{"compound": "Ta2La2Rb2O9", "space_group": "P4/mmm, no. 123", "method": "r2SCAN meta-GGA", "net magnetic moment μ [Bohr magnetons per atom]": 0.00}
{"compound": "perovskite ErLaO3", "method": "r2SCAN meta-GGA", "self-trapping energy for holes [eV]": 0.46, "hole polaron level above the VBM [eV]": 1.42}
{"compound": "Rh3BaO6", "space_group": "Cmcm, no. 63", "method": "r2SCAN meta-GGA", "Wulff-shape surface energy Σγ_hkl A_hkl/ΣA_hkl [J m⁻²]": 1.10, "area fraction of the dominant facet family in the Wulff shape [%]": 32, "degree of flatness of the equilibrium particle shape": 1.45, "elongation of the crystal's equilibrium form": 1, "sphericity Ψ of the equilibrium particle shape": 0.91, "nanoparticle formation energy (size 5 nm) [eV per atom]": -1.288}
{"compound": "NbReO6", "space_group": "P21/m", "method": "r²SCAN+rVV10", "calculated band-gap energy [eV]": 1.33}